Calculated properties

SCAN predicts that ordered Hf$_{0.2}$Zr$_{0.8}$N (space group I4/m) has a density of states within about 0.4 eV of the Fermi level of 0.320 states/eV per atom. PBEsol predicts that Mo$_{3}$B$_{2}$ (space group P4/mbm) has a density of states within about 0.4 eV of the Fermi level of 0.544 states/eV per atom. r2SCAN gives a neutral interstitial hydrogen atom in AgAl (space group Pmmn) (biaxially strained by -1.2% in the (010) plane, cell of 32 atoms) a density of states within about 0.4 eV of the Fermi level of 0.252 states/eV per atom. PBE predicts that 1T-PtSSe (remark: doubtful) has a density of states within about 0.4 eV of the Fermi level of 0.193 states/eV per atom. optB88-vdW predicts that tellurium-site bismuth in ordered PtS$_{0.5}$SeTe$_{0.5}$ (space group Pm) (substituted fraction x = 1/4) has a density of states within about 0.4 eV of the Fermi level of 0.273 states/eV per atom. LDA predicts that manganese-site copper in MnZnS$_{2}$ (space group P4/mmm) (substituted fraction x = 1/8) has a density of states within about 0.4 eV of the Fermi level of 0.383 states/eV per atom, a spin polarisation near the Fermi level of -26.78 %, a net spin moment of the cell of 27.94 μB and a largest spin moment on one atom of 3.508 μB. r2SCAN gives Hf substituting for Ti (next to 6 Ta and 8 W) in TiTaW2 (space group P-3m1) (16.7% Hf) a density of states within about 0.4 eV of the Fermi level of 0.950 states/eV per atom. PBEsol predicts that Fe (space group Fm-3m) (remark: doubtful) has a density of states within about 0.4 eV of the Fermi level of 1.643 states/eV per atom, a Drude plasma energy (mean over directions) of 8.527 eV and a resistivity times mean free path, ρλ (mean over directions) of 3.062 10⁻¹⁶ Ω m². Experiment gives Fe (Im-3m) a plasma energy of 4.1 eV. LDA (VWN) gives platinum-site palladium in RuPt (space group P4/mmm) (-1.6% equibiaxial strain parallel to (001), Pd doping level 6.25%) a density of states within about 0.4 eV of the Fermi level of 1.297 states/eV per atom. PBE predicts that a neutral nickel monovacancy in CoNiCu (space group P3m1) (simulation box of 27 atoms) has a density of states within about 0.4 eV of the Fermi level of 1.087 states/eV per atom, a spin polarisation near the Fermi level of -65.96 %, a net spin moment of the cell of 19.96 μB and a largest spin moment on one atom of 1.805 μB. PBEsol gives a neutral silicon monovacancy (next to 2 Ge, 3 Si and 5 Ti) in ordered TiGe$_{0.5}$Si$_{1.5}$ (space group C2) (simulation box of 36 atoms) a density of states within about 0.4 eV of the Fermi level of 0.456 states/eV per atom. r2SCAN predicts that ordered Ga$_{0.5}$Al$_{0.5}$ (space group Pm) has a density of states within about 0.4 eV of the Fermi level of 0.337 states/eV per atom. PBE gives cadmium (space group Fm$\bar{3}$m) (remark: doubtful) a density of states within about 0.4 eV of the Fermi level of 0.377 states/eV per atom. PBE predicts that Sr$_{2}$RuNbO$_{6}$ (space group I4/m) has a density of states within about 0.4 eV of the Fermi level of 0.288 states/eV per atom, a spin polarisation near the Fermi level of -59.87 % and a largest spin moment on one atom of 0.799 μB. PBEsol predicts that a neutral yttrium monovacancy in Y$_{3}$TlP$_{4}$ (space group Pm$\bar{3}$m) (simulation box of 32 atoms) has a density of states within about 0.4 eV of the Fermi level of 0.256 states/eV per atom. PBE predicts that Zr substituting for In in rock-salt InN (space group Fm-3m) (1 in 16) (remark: doubtful) has a density of states within about 0.4 eV of the Fermi level of 0.060 states/eV per atom. revPBE gives CSi$_{7}$ (space group Pm) a density of states within about 0.4 eV of the Fermi level of 0.048 states/eV per atom. PBE predicts that cupric oxide (space group P4$_{2}$/mmc) has a density of states within about 0.4 eV of the Fermi level of 0.585 states/eV per atom. PBE gives a neutral nickel monovacancy in CaF2-type nickel disilicide (simulation box of 24 atoms) a density of states within about 0.4 eV of the Fermi level of 0.301 states/eV per atom. PBE+D3(BJ) predicts that ordered MoSe$_{0.75}$Te$_{1.25}$ (space group Pm) has a density of states within about 0.4 eV of the Fermi level of 0.347 states/eV per atom. vdW-DF-cx predicts that TaWMo$_{4}$P$_{6}$ (space group Pmm2) has a density of states within about 0.4 eV of the Fermi level of 0.411 states/eV per atom. r2SCAN predicts that InAlAs2 (space group P-3m1) has a density of states within about 0.4 eV of the Fermi level of 0.329 states/eV per atom. PBEsol gives Ni substituting for Si (next to 6 Co, 1 Pt and 6 Si) in Co3PtSi4 (space group R3) (12.5% Ni) a density of states within about 0.4 eV of the Fermi level of 0.572 states/eV per atom, a spin polarisation near the Fermi level of -10.77 %, a net spin moment of the cell of 0.924 μB and a largest spin moment on one atom of 0.155 μB. PBE gives aluminum-site cobalt in WAlN$_{2}$ (space group P3m1) (with 25% cobalt) a density of states within about 0.4 eV of the Fermi level of 0.494 states/eV per atom. WC predicts that Zr$_{3}$NbN$_{4}$ (space group I4/mmm) has a density of states within about 0.4 eV of the Fermi level of 0.404 states/eV per atom. PBEsol gives nickel-site copper (next to 2 Fe and 10 Ni) in Ni$_{3}$Fe (space group Cmmm) (with 4.17% copper) a density of states within about 0.4 eV of the Fermi level of 1.057 states/eV per atom, a spin polarisation near the Fermi level of -60.05 %, a net spin moment of the cell of 35.83 μB and a largest spin moment on one atom of 2.663 μB. optB88-vdW gives ordered Ta$_{0.75}$Nb$_{0.25}$S$_{2}$ (space group Pmm2) (remark: doubtful) a density of states within about 0.4 eV of the Fermi level of 0.632 states/eV per atom. PBE+D4 predicts that Mg$_{2}$AsH (space group P4/mmm) has a density of states within about 0.4 eV of the Fermi level of 0.070 states/eV per atom. r2SCAN predicts that Mn substituting for Co in costibite CoSbS (space group Pmn21) (1 in 8) has a density of states within about 0.4 eV of the Fermi level of 0.230 states/eV per atom, a spin polarisation near the Fermi level of -35.21 %, a net spin moment of the cell of 1.584 μB and a largest spin moment on one atom of 2.023 μB. PBE gives a neutral ruthenium monovacancy in ThCr2Si2-type BaRu$_{2}$As$_{2}$ (simulation box of 25 atoms) a density of states within about 0.4 eV of the Fermi level of 0.482 states/eV per atom. r2SCAN predicts that a neutral copper monovacancy in CuAl$_{5}$ (space group P$\bar{3}$m1) (simulation box of 48 atoms) has a density of states within about 0.4 eV of the Fermi level of 0.342 states/eV per atom. LDA predicts that a neutral indium antisite on the antimony site in ordered Sb$_{0.5}$As$_{1.5}$In (space group P$\bar{6}$m2) (simulation box of 24 atoms) has a density of states within about 0.4 eV of the Fermi level of 0.397 states/eV per atom.